When an O atom (in CH3O3S; bonded to S; accepting an H bond from O) of reacted MeSO3H (split into CH3O3S (on Ti) and H (on O)) on hydroxylated anatase TiO2(001), with 4.7 terminal OH per nm² (coverage 0.78 per nm²) is calculated with r2SCAN+rVV10 (remark: the real surface's full reconstruction is left out; other products may be lower), the bond length O-S is 1.45 Å, the hydrogen-bond length from H to its acceptor (accepted from O) is 1.63 Å and the height above the adsorbate-free surface's top heavy atom is 1.5 Å.